First-principles data

At the r²SCAN molecular dynamics level, one impact of a neutral 50 eV Ar atom on MoS₂ in the monolayer limit (incident at 55° from the normal, on a line that passes 1.18 Å from S at the top and 1.53 Å from S at the top, slab at 0 K) (remark: not checked against measurements; one trajectory, not a mean) shows an exit energy of the reflected Ar of 30.65 eV, an energy ratio E1/E0 of the scattered Ar projectile of 61.3 %, an angle of reflection θr of Ar relative to the normal of 58 degrees and a change in flight direction of the Ar projectile on reflection of 67 degrees.
According to r²SCAN molecular dynamics, one impact of a neutral 15 eV Ar atom on copper (111) after deposition of 9.1 Cl per nm² onto the bare surface (incident along the normal, aimed at a point 0.1 Å from the highest Cu atom, on a line that passes 1.83 Å from Cl 1.6 Å above the top and 1.97 Å from Cl 1.6 Å above the top, slab at 0 K) (remark: not checked against measurements; one trajectory, not a mean) has an exit energy of the reflected Ar of 0.53 eV, an energy ratio E1/E0 of the scattered Ar projectile of 3.6 %, an angle of reflection θr of Ar relative to the normal of 2 degrees and a change in flight direction of the Ar projectile on reflection of 178 degrees.
At the r²SCAN molecular dynamics level, one impact of a neutral 25 eV Ar atom on hydroxylated monoclinic-HfO₂(1̄11) carrying 2.3 terminal and 2.3 bridging OH/nm², after 4.6/nm² substitutions of Cl for OH (incident along the normal, on a line that passes 0.71 Å from Cl 1.5 Å above the top and 0.86 Å from Hf 0.8 Å below the top, slab at 0 K) (remark: not checked against measurements; one trajectory, not a mean) shows an exit energy of the reflected Ar of 4.67 eV, an energy ratio E1/E0 of the scattered Ar projectile of 18.7 %, an angle of reflection θr of Ar relative to the normal of 41 degrees, a change in flight direction of the Ar projectile on reflection of 139 degrees, an energy along the normal that the Cl ejected from the front lacks to escape of 0.34 eV and a lateral kinetic energy of the Cl ejected from the front (as it comes clear) of 1.56 eV.